Simulation summary

Q: What does DD-PBE0 on HSE06 geometries give for Li incorporated on the Ga sublattice next to B incorporated on the Ga sublattice in wurtzite GaN (charge -1, spin 1/2, about C1 symmetry, nucleus: Ga with 4 N at 1.93 to 2.00 Å, 4.38 Å from the atom with the most spin) (remark: the isotropic part lacks core polarization)?
A: The isotropic ⁶⁹Ga hyperfine coupling a is 27.8 MHz and the axial ⁶⁹Ga hyperfine coupling b (A∥ = a + 2b) is 7.31 MHz.